First-principles data

Within HISS, V_O near the HfO2/GaN(0001) interface (3.0 Å from the Ga-face GaN (0001) interface (interface 1) into the amorphous HfO2, bonded to 3 Hf) (remark: one site in one model; one charge is only metastable; the glass itself may hold the carrier; includes a wider rearrangement of the stack; the defect moves or rebonds away from this site; a lower structure may be missing; the same calculation in HSE06 missed its lab check) is found to have a thermodynamic charge-state transition energy (+2/+1) from the valence band top of GaN of 4.33 eV.

an N dangling bond (backed by two Si) near the interface of Si3N4 on the polar faces of GaN (1.8 Å into the amorphous Si3N4 from interface 2, the N face, (000-1), of GaN against Si3N4) was studied in TASK (remark: one site in one model; the glass itself may hold the carrier; the same calculation in HSE06 missed its lab check), where its thermodynamic charge-state transition energy (0/-1) from the valence band top of GaN equals 0.98 eV.